| Formula | Space group | Method | Remark | E_form [eV per atom] |
|---|---|---|---|---|
| NaLaCu2I6 | R-3 | vdW-DF-C09 | doubtful: it relaxed to a cell whose proportions differ from the given one's by over 8% | -1.26 |